Computed values

crystal; symmetry; case; theory; remark; result
Ru5Pt intermetallic; Pmmn, #59; -; SCAN; -; D(E) averaged from about 0.4 eV below to about 0.4 eV above E_F 0.891 states/eV per atom
IrPt intermetallic; R-3m, #166; -; DFT-PBEsol; -; D(E) averaged from about 0.4 eV below to about 0.4 eV above E_F 1.247 states/eV per atom
RuCo3Si8; R-3m; +1.2% uniaxial strain along [1-100]; DFT-PBE; -; "D(E) averaged from about 0.4 eV below to about 0.4 eV above E_F 0.371 states/eV per atom; strain-induced change in total energy 0.777 meV atom⁻¹; σ (uniaxial, tension positive) 1.564 GPa"
TiVO4; P21/c; -; AM05; -; "D(E) averaged from about 0.4 eV below to about 0.4 eV above E_F 0.436 states/eV per atom; spin polarization around the Fermi energy 83.16 %; maximum site-projected spin moment 0.921 μ_B"
ordered W0.5Mo0.5N; Imm2, #44; -; DFT-r2SCAN; -; "D(E) averaged from about 0.4 eV below to about 0.4 eV above E_F 0.527 states/eV per atom; ΔE relative to the P-6m2 ordered structure (25% unlike pairs) 5.699 meV atom⁻¹"
Co2Ni2Cu4Al7 intermetallic; P3m1, #156; biaxially strained by -1.2% in the (0001) plane; DFT-PBE; -; "D(E) averaged from about 0.4 eV below to about 0.4 eV above E_F 0.688 states/eV per atom; spin polarization around the Fermi energy -49.43 %; maximum site-projected spin moment 1.449 μ_B; strain-induced change in total energy 3.812 meV atom⁻¹; mean biaxial stress (tension positive) -3.371 GPa"
cobalt aluminide; P-3m1, #164; fixed CoFe cell; PW91; -; D(E) averaged from about 0.4 eV below to about 0.4 eV above E_F 0.882 states/eV per atom
niobium tungsten sulfide (NbW3S8); P-6m2, #187; at a pressure of 1.5 GPa; RPBE; doubtful; D(E) averaged from about 0.4 eV below to about 0.4 eV above E_F 0.185 states/eV per atom
Ga3Al3N4P2; Cm, #8; -; DFT-PBEsol; doubtful; D(E) averaged from about 0.4 eV below to about 0.4 eV above E_F 0.035 states/eV per atom
TiTaNbCo9 intermetallic; P4mm, #99; biaxially strained by -1.6% in the (100) plane; DFT-PBE; -; "D(E) averaged from about 0.4 eV below to about 0.4 eV above E_F 1.170 states/eV per atom; strain-induced change in total energy 7.442 meV atom⁻¹; mean biaxial stress (tension positive) -6.131 GPa"
Hf3CN2; C2/m, #12; C2/m configuration, 44% heteroatomic pairs; DFT-r2SCAN; -; D(E) averaged from about 0.4 eV below to about 0.4 eV above E_F 0.234 states/eV per atom
WHfS2Se2; Pm, #6; -; DFT-r2SCAN; -; D(E) averaged from about 0.4 eV below to about 0.4 eV above E_F 0.443 states/eV per atom